Simulation summary

compound; space group; case; functional; remark; result
VF4; P21/c; sheet, 2 layers; r²SCAN+D3(BJ); -; "mean NN distance 1.811 Å; thickness between the outermost atoms 7.910 Å; average interlayer distance d 4.682 Å"
IrPdGe(100) slab; P4/nmm, no. 129; 9.6 Å film; DFT (PBEsol); -; "mean NN distance 2.442 Å; slab thickness d between the centres of the outermost atoms 7.906 Å; shortest interatomic contact 2.374 Å"
galena (PbS); -; (110) slab, 6.3 Å film; DFT (PBEsol); -; "mean NN distance 2.861 Å; slab thickness d between the centres of the outermost atoms 3.925 Å; shortest interatomic contact 2.860 Å"
BiSbTe3; P21/m; sheet, 2 layers; r²SCAN+D3(BJ); -; "mean NN distance 3.016 Å; thickness between the outermost atoms 17.92 Å; average interlayer distance d 10.46 Å"
Mo3B2; P4/mbm; (100) surface, 12.1 Å film; DFT (PBE); -; "mean NN distance 2.139 Å; slab thickness d between the centres of the outermost atoms 10.69 Å; shortest interatomic contact 1.798 Å"
ordered W0.75Mo0.25(010) slab; P21/m, no. 11; 4.4 Å film; DFT (PBEsol); -; "mean NN distance 2.579 Å; slab thickness d between the centres of the outermost atoms 2.053 Å; shortest interatomic contact 2.578 Å"
ordered W0.75Mo0.25Si2(010) slab; Immm, no. 71; 3.9 Å film; DFT (PBE); -; "mean NN distance 2.516 Å; slab thickness d between the centres of the outermost atoms 2.493 Å; shortest interatomic contact 2.462 Å"
ordered Hf0.25Ti0.75N(010) slab; C2/m, no. 12; 6.1 Å film; DFT (PBEsol); -; "mean NN distance 2.012 Å; slab thickness d between the centres of the outermost atoms 4.529 Å; shortest interatomic contact 1.944 Å"
Ga2NP; Pmn21; (100) surface, 7.0 Å film; DFT (PBEsol); -; "mean NN distance 1.993 Å; slab thickness d between the centres of the outermost atoms 6.294 Å; shortest interatomic contact 1.852 Å"
ordered Ta0.5Nb0.5Sb(010) slab; Imm2, no. 44; 9.3 Å film; DFT (PBEsol); -; "mean NN distance 2.751 Å; slab thickness d between the centres of the outermost atoms 7.824 Å; shortest interatomic contact 2.600 Å"
Hf2TiCN2; P3m1; (11-20) surface, 6.3 Å film; r2SCAN meta-GGA; -; "mean NN distance 2.074 Å; slab thickness d between the centres of the outermost atoms 4.684 Å; shortest interatomic contact 1.993 Å"
PtNiAl2; P4/mmm; (110) surface, 6.3 Å film; DFT (PBEsol); -; "mean NN distance 2.498 Å; slab thickness d between the centres of the outermost atoms 4.345 Å; shortest interatomic contact 2.399 Å"
HgZn2Se3(100) slab; Imm2, no. 44; 8.2 Å film; DFT (PBEsol); -; "mean NN distance 2.432 Å; slab thickness d between the centres of the outermost atoms 6.698 Å; shortest interatomic contact 2.383 Å"
PbCl2-type BaI2(010) slab; -; 8.2 Å film; DFT (PBE); -; "mean NN distance 3.438 Å; slab thickness d between the centres of the outermost atoms 8.205 Å; shortest interatomic contact 3.335 Å"
ε-FeSi-type NiSi(001) slab; -; 6.7 Å film; DFT (PBEsol); -; "mean NN distance 2.300 Å; slab thickness d between the centres of the outermost atoms 5.304 Å; shortest interatomic contact 2.268 Å"
BiCuSeO(100) slab; P4/nmm, no. 129; 5.9 Å film; DFT (PBE); -; "mean NN distance 2.317 Å; slab thickness d between the centres of the outermost atoms 4.502 Å; shortest interatomic contact 2.191 Å"
4H-Ag; P63/mmc; (0001) surface, 11.7 Å film; DFT (PBEsol); -; "mean NN distance 2.851 Å; slab thickness d between the centres of the outermost atoms 9.276 Å; shortest interatomic contact 2.850 Å"
HfTaSi(110) slab; Fmmm, no. 69; 8.9 Å film; DFT (PBE); -; "mean NN distance 2.654 Å; slab thickness d between the centres of the outermost atoms 7.672 Å; shortest interatomic contact 2.542 Å"
Ti; -; (11-20)-cut slab, about 7 Å thick, with Ni for the outermost Ti; DFT (PBEsol); -; "mean NN distance 2.370 Å; thickness between the outermost atoms 4.543 Å; d_NN between a substituted site and the rest of the film 2.272 Å"
Fe(001) slab; Fm-3m, no. 225; 9.1 Å film; DFT (PBEsol); doubtful; "mean NN distance 2.406 Å; slab thickness d between the centres of the outermost atoms 7.344 Å; shortest interatomic contact 2.406 Å"
PtTe2; P-3m1; (10-10) surface, 3.5 Å film; DFT (PBEsol); -; "mean NN distance 2.614 Å; slab thickness d between the centres of the outermost atoms 1.696 Å; shortest interatomic contact 2.614 Å"
ferroelectric LiNbO3(11-20) slab; R3c, no. 161; 7.7 Å film; DFT (PBEsol); -; "mean NN distance 1.878 Å; slab thickness d between the centres of the outermost atoms 7.935 Å; shortest interatomic contact 1.761 Å"
rutile TiO2(100) slab; P42/mnm, no. 136; 9.3 Å film; DFT (PBE); -; "mean NN distance 1.856 Å; slab thickness d between the centres of the outermost atoms 8.916 Å; shortest interatomic contact 1.837 Å"
In3Al2P3As2(010) slab; Cm, no. 8; 4.1 Å film; DFT (PBEsol); -; "mean NN distance 2.393 Å; slab thickness d between the centres of the outermost atoms 2.785 Å; shortest interatomic contact 2.299 Å"